Computed values

Formula  Symmetry  Method  Remark  Magnetic moment [μB per atom]
GaIn7Se16Te4  No. 82  r²SCAN+rVV10  -  0.0
Hf4N6Sr  No. 12  r2SCAN  -  0.0
AgGaSe4Zn2  No. 121  r²SCAN+rVV10  -  0.0
L12 Al3Ho  -  r2SCAN  4f moments left out  0.0